Crystal, System, Method, Remark, Core-level Cl 2p3/2 binding-energy shift (relative to Cl bonded to Si in gaseous SiCl2) [eV], Initial-state part of the Cl 2p3/2 shift (relative to Cl bonded to Si in gaseous SiCl2) [eV], Final-state (screening) part of the Cl 2p3/2 shift (relative to Cl bonded to Si in gaseous SiCl2) [eV]
amorphous HfO₂ with 6.7 OH groups/nm², "Cl atom (bonded to Si; one of 2 alike) of intact adsorbed SiCl2, surface coverage 0.84 nm⁻²", r2SCAN ΔSCF on r2SCAN+rVV10 geometries, "not checked against measurements; one small patch, and a learned potential made the glass; a bond of the surface opens", -3.21, -2.09, -1.12